Computed values

Q: What does r²SCAN give for Sc2Si (Pmma, #51)?
A: The ΔEf is -0.68 eV/atom.

Task: estimate the r²SCAN result for YAl3N4 (Pmn2_1, #31).
Answer: ΔEf -1.63 eV/atom

Q: What does HSE give for In6ReO12 (R-3, #148)?
A: The ΔEf is -1.57 eV/atom.

Q: What does r²SCAN give for Ba3FeTiN4 (C2/c, #15)?
A: The ΔEf is -1.08 eV/atom.

Q: What does r²SCAN+U give for Fe2MoO6 (Pm, #6)?
A: The ΔEf is -1.70 eV/atom.

Q: What does r²SCAN give for HoTi2Al (R-3m, #166)?
A: The ΔEf is -0.20 eV/atom.

Task: estimate the r²SCAN+rVV10 result for Sc3Se5 (Cmcm).
Answer: ΔEf -1.68 eV/atom

Task: estimate the MS2 result for Y3Cu4 (Immm).
Answer: ΔEf -0.21 eV/atom

Task: estimate the r²SCAN result for LaHfFe2 (P2/m, #10).
Answer: ΔEf 0.02 eV/atom

Task: estimate the r²SCAN+rVV10 result for CuCdSi3As5 (P2_1, #4).
Answer: ΔEf -0.12 eV/atom

Task: estimate the r²SCAN result for Ba3RuO5 (P2_1/m, #11).
Answer: ΔEf -2.39 eV/atom

Q: What does r²SCAN+rVV10 give for Sr2As (R-3m, #166)?
A: The ΔEf is -1.04 eV/atom.

Task: estimate the r²SCAN result for Zr3WOs3Si2 (P-62m).
Answer: ΔEf -0.65 eV/atom

Task: estimate the r²SCAN result for LaZrO2 (P3, #143).
Answer: ΔEf -2.95 eV/atom

Q: What does r²SCAN give for TiTa3N6 (C2)?
A: The ΔEf is -1.35 eV/atom.

Task: estimate the r²SCAN result for ErCrCoSi2 (P4/nmm, #129).
Answer: ΔEf -0.60 eV/atom